Calculated properties

* trigonal InAl3N2As2 (P3m1, no. 156), (11-20) facet, film 3.6 angstroms in thickness: LDA electron affinity 3.7 eV
* trigonal BeZn2SeTe2 (P3m1, no. 156), (11-20) facet, film 10.2 angstroms in thickness: PBEsol electron affinity 3.6 eV
* tetragonal potassium magnesium hydride K2MgH4 (I4/mmm, no. 139), (001) facet, film 20.1 angstroms in thickness: PBEsol electron affinity 0.7 eV
* Al2SiS (I-42d), (110) surface, 15.7 Å film: r2SCAN electron affinity 4.4 eV
* orthorhombic InPbClI2 (Cmcm, no. 63), freestanding sheet, 3-layer: r2SCAN+rVV10 electron affinity 3.2 eV
* rhombohedral CdGaSbTe (R3m, no. 160), (11-20) facet, film 8.8 angstroms in thickness: HSE12s electron affinity 3.6 eV
* tetragonal Na2TlPO4 (I-42m, no. 121), (100) facet, film 11.2 angstroms in thickness: r2SCAN+D3(BJ) electron affinity 3.1 eV
* rhombohedral magnesium copper selenide MgCu2Se2 (R-3m, no. 166), (11-20) facet, film 11.7 angstroms in thickness: HSE06 electron affinity 3.9 eV
* tetragonal thallium zinc fluoride Tl2ZnF4 (I4/mmm, no. 139), (001) facet, film 20.7 angstroms in thickness: PBEsol electron affinity 2.4 eV
* SnBiSbTe4 (P2/m), sheet, 2 layers: rVV10 electron affinity 4.6 eV
* CsGaCl3 (P-1), (010) surface, 13.3 Å film: r2SCAN electron affinity 1.7 eV
* orthorhombic BaLaNO (Pca21, no. 29), (100) facet, film 11.1 angstroms in thickness: MS1 electron affinity 1.0 eV